Within LDA, a Cd_In center in triclinic CuInBrI3 (space group P1) (1 in 5) (remark: doubtful: it includes the strain energy of another functional's geometry) is found to have a ΔE_sub of 0.77 eV.